DFT results

r²SCAN+rVV10 with HSE06 band edges run on Rb5LiO2Te (P4/mmm), Rb on Li's site, in the growth that favours it most finished: energy of defect formation with the Fermi level at the gap centre = 0.80 eV
r²SCAN with HSE06 band edges run on CuNb₁₃O₃₃ (#12), point defect Cu_Nb, 4i site at (0.14, 0, 0.97), under the growth conditions most favorable for the defect (remark: further charges may be stable; By its imaginary polar vibration the perfect crystal would distort at 0 K, and these numbers are for the undistorted form) finished: energy of defect formation with the Fermi level at the gap centre = 1.95 eV
r²SCAN with HSE06 band edges run on rutile HfO₂, point defect Al_Hf, growth conditions giving the lowest defect formation energy finished: energy of defect formation with the Fermi level at the gap centre = 0.50 eV
r²SCAN with HSE06 band edges run on CdZnO₂ (#33), point defect Li_Cd, growth conditions giving the lowest defect formation energy finished: energy of defect formation with the Fermi level at the gap centre = 1.29 eV
r²SCAN with HSE06 band edges run on BaIn2O4 (P21/m), Ba on In's site, site 2e at 0.35 0.25 0.87, in the growth that favours it most finished: energy of defect formation with the Fermi level at the gap centre = 1.80 eV
r²SCAN+rVV10 with HSE06 band edges run on SnGe7Te8 (R3m), Ge on Sn's site, in the growth that favours it most finished: energy of defect formation with the Fermi level at the gap centre = -0.06 eV
r²SCAN with HSE06 band edges run on Mg₂SiO₄ (#164), point defect P_Si, growth conditions giving the lowest defect formation energy finished: energy of defect formation with the Fermi level at the gap centre = -0.08 eV
r²SCAN with HSE06 band edges run on Ti3GeO8 (C222), Ge on Ti's site, site 2a at 0 0 0, in the growth that favours it most finished: energy of defect formation with the Fermi level at the gap centre = 0.32 eV
r²SCAN with HSE06 band edges run on AgAlO2 (Pna21), Si on Al's site, in equilibrium with the phases into which the crystal would decompose (remark: further charges may be stable) finished: energy of defect formation with the Fermi level at the gap centre = -0.14 eV
r²SCAN with HSE06 band edges run on yavapaiite-type BaGe(PO4)2 (C2/m), Sb on Ge's site, in the growth that favours it most finished: energy of defect formation with the Fermi level at the gap centre = 0.51 eV
r²SCAN with HSE06 band edges run on GaAlN₂ (#26), point defect Mg_Ga, growth conditions giving the lowest defect formation energy (remark: further charges may be stable) finished: energy of defect formation with the Fermi level at the gap centre = 0.72 eV
r²SCAN+rVV10 with HSE06 band edges run on Ba₂OSe (#31), point defect N_O, growth conditions giving the lowest defect formation energy finished: energy of defect formation with the Fermi level at the gap centre = 0.91 eV
r²SCAN with HSE06 band edges run on Li₂Ti₆O₁₃ (#12), point defect Nb_Ti, 4i site at (0.12, 0, 0.09), under the growth conditions most favorable for the defect (remark: further charges may be stable) finished: energy of defect formation with the Fermi level at the gap centre = -1.37 eV
r²SCAN with HSE06 band edges run on IrV₃O₉ (#15), point defect W_V, Wyckoff position 8f (0.12, 0.1, 0.18), at the chemical potential limit most favorable to the defect (remark: further charges may be stable) finished: energy of defect formation with the Fermi level at the gap centre = 1.30 eV
r²SCAN with HSE06 band edges run on M-type LuTaO₄ (#15), point defect W_Ta, growth conditions giving the lowest defect formation energy finished: energy of defect formation with the Fermi level at the gap centre = -0.60 eV
r²SCAN with HSE06 band edges run on Mg₂VN₃ (#36), point defect Si_V, growth conditions giving the lowest defect formation energy (remark: further charges may be stable) finished: energy of defect formation with the Fermi level at the gap centre = 1.14 eV
r²SCAN with HSE06 band edges run on CdCN₂ (#166), point defect Co_Cd, atomic chemical potentials pinned by the products of host decomposition finished: energy of defect formation with the Fermi level at the gap centre = 0.82 eV
r²SCAN with HSE06 band edges run on Bi₅O₇(NO₃) (#14), point defect Pb_Bi, 4e site (0.3, 0.56, 0.41), in equilibrium with the decomposition products of the host finished: energy of defect formation with the Fermi level at the gap centre = 0.04 eV
r²SCAN+rVV10 with HSE06 band edges run on Ba₃Sr₃Sb₂N₂ (#194), point defect K_Ba, growth conditions giving the lowest defect formation energy finished: energy of defect formation with the Fermi level at the gap centre = 0.56 eV
r²SCAN with HSE06 band edges run on CuNbO₃ (#14), point defect Ti_Nb, growth conditions giving the lowest defect formation energy (remark: further charges may be stable) finished: energy of defect formation with the Fermi level at the gap centre = 0.10 eV
r²SCAN with HSE06 band edges run on Mg₂GeO₄ (#227), point defect Ge_Mg, growth conditions giving the lowest defect formation energy (remark: further charges may be stable) finished: energy of defect formation with the Fermi level at the gap centre = -0.09 eV
r²SCAN with HSE06 band edges run on BaNb₂O₆ (#55), point defect F_O, 4g (0.09, 0.35, 0), in the defect's most favourable growth limit (remark: further charges may be stable) finished: energy of defect formation with the Fermi level at the gap centre = -1.26 eV
r²SCAN with HSE06 band edges run on LaVO₄ (#14), point defect Si_V, growth conditions giving the lowest defect formation energy (remark: further charges may be stable) finished: energy of defect formation with the Fermi level at the gap centre = 0.39 eV
r²SCAN with HSE06 band edges run on WSb₂O₆ (#2), point defect Mn_W, 2i site at (0.23, 0.27, 0.01), under the growth conditions most favorable for the defect (remark: further charges may be stable) finished: energy of defect formation with the Fermi level at the gap centre = 2.74 eV